{"formula": "Na₄CdAs₂", "sg": "R3̄m, #166", "case": "(112̄0) surface, 10.2 Å thick film", "xc": "HSE", "surface energy σ [J/m2]": 0.35}
{"formula": "Ba₄SiCl₄", "sg": "C2/m, #12", "case": "(001) surface, 9.7 Å thick film", "xc": "HSE", "surface energy σ [J/m2]": 0.11}
{"formula": "Sc₅Sb₄Se", "sg": "Immm, #71", "case": "(010) surface, 8.6 Å thick film", "xc": "GGA-PBEsol", "surface energy σ [J/m2]": 0.62}
{"formula": "InAu₂Sb", "sg": "P4/mmm, #123", "case": "(110) surface, 8.4 Å thick film", "xc": "r2SCAN+SOC", "remark": "doubtful: it includes the strain energy of another functional's geometry", "surface energy σ [J/m2]": 0.44}
{"formula": "Y₃ZnGa₃Ge₂", "sg": "P6̄2m, #189", "case": "(101̄0) surface, 6.1 Å thick film", "xc": "LDA", "remark": "doubtful: it includes the strain energy of another functional's geometry", "surface energy σ [J/m2]": 1.27}
{"formula": "MoPt", "sg": "P4/mmm, #123", "case": "(101) surface, 6.8 Å thick film", "xc": "r²SCAN", "surface energy σ [J/m2]": 2.39}
{"formula": "α-rubidium telluride", "sg": "Pnma, #62", "case": "(110) surface, 9.4 Å thick film", "xc": "HSE12s+SOC", "remark": "doubtful: it includes the strain energy of another functional's geometry", "surface energy σ [J/m2]": 0.17}
{"formula": "CdHgS2", "sg": "Pmc21", "case": "(010) surface, 21.5 Å film", "xc": "GGA-PBEsol", "surface energy σ [J/m2]": 0.23}
{"formula": "IrNiO₄", "sg": "P2/c, #13", "case": "(001) surface, 7.5 Å thick film", "xc": "r²SCAN", "surface energy σ [J/m2]": 1.42}
{"formula": "AgGa₂Al₃", "sg": "C2/m, #12", "case": "(010) surface, 4.3 Å thick film", "xc": "GGA-PBEsol", "surface energy σ [J/m2]": 0.98}
{"formula": "CoPt₃Ni₃", "sg": "Imm2, #44", "case": "(010) surface, 7.2 Å thick film", "xc": "GGA-PBEsol", "surface energy σ [J/m2]": 2.44}
{"formula": "Ni₃Sn₄", "sg": "R3̄m, #166", "case": "(101̄1) surface, 10.5 Å thick film", "xc": "HSE", "remark": "doubtful: it includes the strain energy of another functional's geometry", "surface energy σ [J/m2]": 1.02}
{"formula": "BaCaCdAs2", "sg": "Cmc21", "case": "(100) surface, 6.6 Å film", "xc": "r²SCAN", "surface energy σ [J/m2]": 0.88}
{"formula": "ScHfCo₂", "sg": "P4/mmm, #123", "case": "(110) surface, 8.8 Å thick film", "xc": "GGA-PBEsol", "surface energy σ [J/m2]": 1.87}
{"formula": "SnTe₅", "sg": "P2/m, #10", "case": "(100) surface, 16.4 Å thick film", "xc": "r²SCAN", "surface energy σ [J/m2]": 0.26}
{"formula": "MgCu₅", "sg": "R32, #155", "case": "(101̄0) surface, 5.2 Å thick film", "xc": "BEEF-vdW", "remark": "doubtful: it includes the strain energy of another functional's geometry", "surface energy σ [J/m2]": 1.31}
{"formula": "TiV₂Ir", "sg": "F4̄3m, #216", "case": "(110) surface, 4.3 Å thick film", "xc": "PET-OMat-S (machine-learned potential)", "surface energy σ [J/m2]": 2.26}
{"formula": "W₂B₃", "sg": "Imm2, #44", "case": "(100) surface, 7.6 Å thick film", "xc": "PET-OMAD-S (machine-learned potential)", "surface energy σ [J/m2]": 3.52}
{"formula": "silver astatide (AgAt)", "sg": "F4̄3m, #216", "case": "(110) surface, 14.1 Å thick film", "xc": "r2SCAN+D3(BJ)", "surface energy σ [J/m2]": 0.14}
{"formula": "SrCuGa₂Al", "sg": "I4̄m2, #119", "case": "(100) surface, 8.4 Å thick film", "xc": "r2SCAN+SOC", "surface energy σ [J/m2]": 1.07}
{"formula": "Ca2BN2F", "sg": "Pnma", "case": "(001) surface, 9.9 Å film", "xc": "GGA-PBEsol", "surface energy σ [J/m2]": 0.79}
{"formula": "Sc2MnRh3", "sg": "P-3m1", "case": "(11-20) surface, 8.8 Å film", "xc": "GGA-PBEsol", "surface energy σ [J/m2]": 1.96}
{"formula": "TaMo₆", "sg": "R3̄, #148", "case": "(112̄0) surface, 11.8 Å thick film", "xc": "WC", "remark": "doubtful: it includes the strain energy of another functional's geometry", "surface energy σ [J/m2]": 3.46}
{"formula": "HfNi₂Te₃", "sg": "C2/m, #12", "case": "(110) surface, 11.2 Å thick film", "xc": "PET-OMat-S (machine-learned potential)", "surface energy σ [J/m2]": 0.42}